First-principles data

- am-Ga2O3, Ga atom (bonded to 5 O at 1.87 to 1.97 Å), defect-free quenched configuration #8: HSE06 on r2SCAN geometries (remark: such values missed their lab check; a learned potential made the glass) quadrupole interaction constant C_Q of the ⁷¹Ga nucleus -11.0 MHz